First-principles data

hybrid DFT (HSE06) run on SnSe2 [P6_222] finished: calculated energy band gap = 0.87 eV [expt.: SnSe2 (phase not stated): band gap 1.0 eV (single crystal, indirect)]